Computed values

reaction SiHCl3* → SiCl3* + H* on Si-terminated MnP-type RhSi(011) (axes b < a < c) precovered with 3.8 CH2CHCH2 per nm², lateral cell area: 1.58 nm² by r2SCAN+rVV10//rev-vdW-DF2 (remark: the same calculation in rev-vdW-DF2 missed its lab check on clean surfaces' barriers; the layer has a lower arrangement that the search missed; the layer rearranges into a higher form than its reference, and a lower one may exist; it binds differently on the clean surface; further bonds break past the saddle) -> transition-state energy relative to that on the clean surface, both referenced to the gas phase 0.55 eV
the reaction Mo(CH2CHCHCH2)3* → Mo(CH2CHCHCH2)2(CH2CHCCH2)* + H* on Mo(110) precovered with 9.1 NH per nm², 1.75 nm² cell by rev-vdW-DF2 (remark: this method missed its lab check on clean surfaces' barriers; the layer has a lower arrangement that the search missed; it binds differently on the clean surface) -> transition-state energy relative to that on the clean surface, both referenced to the gas phase 4.80 eV
reaction Cu(dmap)2* → Cu(dmap)* + dmap* on Al-terminated θ-CuAl2(001) precovered with 2.7 CH3CH(CH2)CH3 per nm², 1.83 nm² cell, dmap: 1-dimethylamino-2-propoxide by r2SCAN+rVV10//rev-vdW-DF2 (remark: the same calculation in rev-vdW-DF2 missed its lab check on clean surfaces' barriers; the surface itself rearranges; the layer rearranges into a higher form than its reference, and a lower one may exist; the search may have missed a lower arrangement of the layer; it binds differently on the clean surface; the clean surface's value is doubtful) -> transition-state energy relative to that on the clean surface, both referenced to the gas phase 0.21 eV
loss of one H atom from adsorbed CH3CH2OH to the Rh(111) surface, leaving CH3CH2O* and H*, at a CH2CHCH2 precoverage of 3.0 per nm², lateral cell area: 1.01 nm² by r2SCAN+rVV10//rev-vdW-DF2 (remark: the same calculation in rev-vdW-DF2 missed its lab check on clean surfaces' barriers; the slab's lower magnetic state isn't used; it binds differently on the clean surface) -> transition-state energy relative to that on the clean surface, both referenced to the gas phase 0.01 eV